H-terminated Si(110), reaction SiHCl(g) + H* → SiH2Cl* (insertion in a surface bond) at a surface Si atom, 1.25 nm² simulation cell; transition-state theory on r2SCAN+rVV10 (remark: not checked against measurements); log₁₀ of the rate of crossing the barrier from the gas, per free site, in s⁻¹, at p = 1 Torr and T = 800 °C 4.5; log₁₀ of the rate of crossing the barrier from the gas, per free site, in s⁻¹, at p = 1 Torr and T = 1000 °C 4.1; log10[k(400 °C)/s⁻¹], starting from the adsorbed state 11.8; log10[k(600 °C)/s⁻¹], starting from the adsorbed state 11.9; log10[k(800 °C)/s⁻¹], starting from the adsorbed state 12.0; log10[k(1000 °C)/s⁻¹], starting from the adsorbed state 12.1